{"compound": "Ni3Ti-type Pt3Ti", "system": "Cd(Pt) (site 2 of 2), 2.78% Cd-doped", "method": "PBEsol", "density of states within about 0.4 eV of the Fermi level [states/eV per atom]": 0.595}